First-principles data

InGaSb2 (space group P3m1) by PET-OMat-S+D3(BJ) (machine-learned potential) -> minimum optical phonon frequency ω_min at the Γ point (imaginary modes negative) 21.28 cm⁻¹
CsCl-type VRu by WC -> density of electronic states g(E) within roughly 0.2 eV on either side of the Fermi level 1.471 states/eV per atom, mean magnitude of the group velocity on the Fermi surface 3.284 10⁵ m/s
orthorhombic Au7Ag (space group Pmmm), under uniaxial strain of -0.75% in the [001] direction by PET-MAD-S 1.6 (machine-learned potential) -> mean atomic volume 17.7 Å³/atom
B3 zinc monoxide, (111) in-plane biaxial strain of +1% by Tersoff (force field) -> strain-induced change in total energy 1.620 meV/atom, avg. in-plane stress (+ = tension) 2.204 GPa
cubic GeTiO3 (space group Pm-3m) by PBE -> unit-cell parameter a 3.878 Å, ρ 4.799 g/cm³, ⟨dNN⟩ 2.099 Å
Cs2IBr (space group P4/mmm) by HSE06 -> calculated energy band gap 4.67 eV
monoclinic WTi3O8 (space group C2/m), (001) in-plane biaxial strain of +2% by LDA (remark: doubtful) -> strain-induced change in total energy 7.219 meV/atom, avg. in-plane stress (+ = tension) 5.764 GPa
monoclinic Fe3P2O10 (space group C2/m), under uniaxial strain of -1% in the [100] direction by BLYP -> net magnetic moment μ 0.78 Bohr magnetons per atom
defect chalcopyrite HgAl2S4, under an applied pressure of 2 GPa by PBEsol -> calculated energy band gap 2.26 eV
trigonal YbMn2SbBi (space group P3m1), under uniaxial strain of +0.8% in the [0001] direction by PBEsol (remark: 4f moments left out) -> net magnetic moment μ 0.00 Bohr magnetons per atom
monoclinic Al4HfGeSi2O14 (space group Cm) by HSE06 -> calculated direct gap Eg,dir 5.894 eV
Li8HfO6 (space group R-3), -1% biaxial strain in the (0001) plane by PBE -> mh* (harmonic average over directions) 1.539 m_e, strain-induced change in total energy 1.416 meV/atom, avg. in-plane stress (+ = tension) -2.140 GPa
trigonal Ga5AlP4As2 (space group P3m1) by PET-OMat-S (machine-learned potential) -> ΔEf -0.26 eV atom⁻¹
BiSbTe3 (space group Pmc21) by PBE -> mean atomic volume 36.9 Å³/atom
GaInPSb (space group R3m), -1.6% uniaxial strain along [0001] by PBEsol (remark: without LO-TO splitting) -> highest-frequency Γ mode without LO–TO splitting 338 cm⁻¹
SiGeC14 (space group Imm2), +0.75% biaxial strain in the (100) plane by GLLB-SC -> calculated direct gap Eg,dir 2.138 eV